## Si(001) + 1 N + 3 H (structure 791485)
PBEsol results
energy relative to the starting structure: -2.10 eV